Simulation summary

* single Ir atom adsorbed on Cu(110) at a biaxial strain of −3%: DFT (PBEsol) (remark: the same calculation in r2SCAN+rVV10 missed its lab check on metal adatoms; the adatom is metastable, as it's lower once it enters or rearranges the surface; the adatom is partly embedded, or the surface buckles under it) energy of adsorption from the free atom (negative for stable adsorption) -6.567 eV
* single Ru adatom on a 1-ML pseudomorphic Ag overlayer on W(110): RPBE (remark: the same calculation in r2SCAN+rVV10 missed its lab check on metal adatoms; the clean slab's structure differs between functionals; the added element's arrangement is assumed) energy of adsorption from the free atom (negative for stable adsorption) -2.460 eV
* single Mn adatom on θ-TaN(0001), with a full layer of NH in the places of the next N: r2SCAN+rVV10 (remark: this method missed its lab check on metal adatoms; the program warned about an electronic state; the slab's magnetism may be an artefact; an idealized termination) energy of adsorption from the free atom (negative for stable adsorption) -2.647 eV
* a single Cu adatom on Co(0001) with Sn in a quarter of its top layer: r2SCAN+rVV10 (remark: this method missed its lab check on metal adatoms; the added element's arrangement is assumed) energy of adsorption from the free atom (negative for stable adsorption) -3.218 eV
* single Cu adatom on the Ta(110) surface whose outermost layer is one-quarter Pd: DFT (PBEsol) (remark: the same calculation in r2SCAN+rVV10 missed its lab check on metal adatoms; the added element's arrangement is assumed) energy of adsorption from the free atom (negative for stable adsorption) -3.768 eV
* a single Cu adatom on Pd(111): RPBE (remark: the same calculation in r2SCAN+rVV10 missed its lab check on metal adatoms; the slab's magnetism may be an artefact) energy of adsorption from the free atom (negative for stable adsorption) -2.462 eV
* single W adatom on the Ru(0001) surface whose outermost layer is one-quarter In: DFT (PBEsol) (remark: the same calculation in r2SCAN+rVV10 missed its lab check on metal adatoms; the added element's arrangement is assumed) energy of adsorption from the free atom (negative for stable adsorption) -7.518 eV
* a single Rh adatom on bare CoSi2(111), ending in a Si-Co-Si trilayer: r2SCAN+rVV10 (remark: this method missed its lab check on metal adatoms) energy of adsorption from the free atom (negative for stable adsorption) -6.665 eV
* single Ge adatom on one-layer MoS2: HSE06+D3(BJ)//r2SCAN+rVV10 (remark: not checked against measurements; functionals disagree on its spin) energy of adsorption from the free atom (negative for stable adsorption) -1.444 eV
* individual W atom on the (111) surface of Al: RPBE (remark: the same calculation in r2SCAN+rVV10 missed its lab check on metal adatoms; functionals disagree on its spin) energy of adsorption from the free atom (negative for stable adsorption) -3.616 eV
* single W adatom on Cl-terminated Si(111) (one Cl per surface Si atom): rev-vdW-DF2 (remark: the same calculation in r2SCAN+rVV10 missed its lab check on metal adatoms) energy of adsorption from the free atom (negative for stable adsorption) -4.674 eV
* a single Mo adatom on Mo(110) with Zn in a quarter of its top layer: RPBE (remark: the same calculation in r2SCAN+rVV10 missed its lab check on metal adatoms; the added element's arrangement is assumed) energy of adsorption from the free atom (negative for stable adsorption) -4.588 eV
* Rh adatom (single) on Rh(111), top layer Rh_3Ir in composition: DFT (PBEsol) (remark: the same calculation in r2SCAN+rVV10 missed its lab check on metal adatoms; the added element's arrangement is assumed) energy of adsorption from the free atom (negative for stable adsorption) -5.170 eV
* isolated Pd adatom on the bare GaN(10-10) surface: r2SCAN+rVV10 (remark: this method missed its lab check on metal adatoms) energy of adsorption from the free atom (negative for stable adsorption) -2.952 eV
* a single Cu adatom on Ir(111) under 1.5% of biaxial tension: RPBE (remark: the same calculation in r2SCAN+rVV10 missed its lab check on metal adatoms) energy of adsorption from the free atom (negative for stable adsorption) -2.796 eV
* N adatom on bare TiN(111), Ti-terminated: RPBE (remark: not checked against measurements; the slab's magnetism may be an artefact) energy of adsorption from the free atom (negative for stable adsorption) -7.311 eV